Calculated properties

Compound	Symmetry	System	Functional	Energy of substitution [eV]
VY₂PO₈	I-4m2, no. 119	F incorporated on the O sublattice (next to 1 P), 1 out of 24	HSE06	0.64
ordered Hg₀.₅Zn₀.₅Se₀.₂₅Te₀.₇₅	Pm, no. 6	P incorporated on the Se sublattice (site 1 of 2), 1 out of 4	r2SCAN	1.13
Cu₄RhTi	F-43m, no. 216	Nb incorporated on the Ti sublattice, 1 out of 4	PET-OMAD-S (machine-learned potential)	0.38
Co₈RhTa₃	P2/m, no. 10	Zr incorporated on the Ta sublattice (next to 10 Co and 2 Rh), 1 out of 6	r2SCAN	0.26